{"compound": "N-incorporated GeO2 on Ge(001)", "system": "O atom (bonded to 2 Ge at 1.74 to 1.77 Å with an angle of 128°; 3.2 Å from the defect's centre; 0.6 Å into the amorphous GeO2 from the interface) at a Ge dangling bond (backed by three Ge) with added F (charge 0; 0.7 Å into the Ge from the interface) in a stack", "method": "HSE", "remark": "one small model of the interface", "ground-state intrinsic atomic orbital (IAO) charge on the oxygen atom [e]": -0.82}
{"compound": "non-crystalline HfO2 layer over a non-crystalline SiO2 underlayer", "system": "O atom (bonded to 1 O at 1.45 Å and 2 Hf at 2.21 to 2.24 Å; 2.8 Å from the defect's centre; 3.0 Å into the amorphous HfO2 from the interface) at interstitial O (charge +2; 1.8 Å into the amorphous HfO2 from the interface) in a stack", "method": "HSE", "remark": "one small model of the interface; includes a wider rearrangement of the stack; atoms move off their sites", "ground-state intrinsic atomic orbital (IAO) charge on the oxygen atom [e]": -0.41}
{"compound": "orthorhombic Hf0.5Zr0.5O2(100) slab supported on non-crystalline Al2O3", "system": "added O atom (bonded to 3 Al at 1.76 to 1.86 Å; 3.4 Å into the amorphous Al2O3 from the interface) at interstitial O (charge -2; 3.4 Å into the amorphous Al2O3 from the interface) in a stack", "method": "HSE", "remark": "one small model of the interface; the alloy is an ordered stand-in; includes a wider rearrangement of the stack; a lower structure may be missing", "ground-state intrinsic atomic orbital (IAO) charge on the oxygen atom [e]": -0.91}
{"compound": "non-crystalline Al2O3 layer over a non-crystalline In3GaZn2O8 underlayer", "system": "O atom (bonded to 1 Zn at 1.92 Å and 2 In at 2.03 to 2.12 Å; 2.9 Å from the defect's centre; 5.9 Å into the amorphous In3GaZn2O8 from the interface) at an O vacancy with added N (charge +1; 7.0 Å into the amorphous In3GaZn2O8 from the interface) in a stack", "method": "HSE", "remark": "one small model of the interface; includes a wider rearrangement of the stack", "ground-state intrinsic atomic orbital (IAO) charge on the oxygen atom [e]": -0.99}
{"compound": "N-incorporated SiO2 on Si(001)", "system": "O atom (bonded to 2 Si at 1.62 to 1.64 Å with an angle of 129°; 2.8 Å from the defect's centre; 4.9 Å into the amorphous SiO2 from the interface) at a Si dangling bond (backed by three O) with added OH (charge 0; 5.4 Å into the amorphous SiO2 from the interface) in a stack", "method": "HSE", "remark": "one small model of the interface", "ground-state intrinsic atomic orbital (IAO) charge on the oxygen atom [e]": -0.92}
{"compound": "amorphous HfO2 on amorphous InGaZn4O7", "system": "O atom (bonded to 3 Hf at 2.00 to 2.77 Å and 1 Zn at 2.07 Å; 2.3 Å from the defect's centre; 3.6 Å into the amorphous HfO2 from the interface) at an O vacancy (charge 0; 3.1 Å into the amorphous HfO2 from the interface) in a stack", "method": "HSE", "remark": "one small model of the interface; includes a wider rearrangement of the stack", "ground-state intrinsic atomic orbital (IAO) charge on the oxygen atom [e]": -0.87}
{"compound": "SiO2 film on (1-100)-oriented 4H-SiC", "system": "O atom (bonded to 1 H at 1.00 Å, 1 C at 1.52 Å and 1 Si at 1.84 Å; bonded to the added H; 1.1 Å into the amorphous SiO2 from the interface) at interstitial H (charge +1; 1.3 Å into the amorphous SiO2 from the interface) in a stack", "method": "HSE", "remark": "one small model of the interface", "ground-state intrinsic atomic orbital (IAO) charge on the oxygen atom [e]": -0.51}
{"compound": "Al2O3 film on (0001)-oriented 4H-SiC", "system": "O atom (bonded to 3 Al at 1.75 to 1.94 Å; 3.4 Å from the defect's centre; 5.0 Å into the amorphous Al2O3 from the interface at the C face (000-1) of 4H-SiC) at an O vacancy (charge 0; 5.3 Å into the amorphous Al2O3 from the interface at the C face (000-1) of 4H-SiC) in a stack", "method": "HSE", "remark": "one small model of the interface", "ground-state intrinsic atomic orbital (IAO) charge on the oxygen atom [e]": -0.90}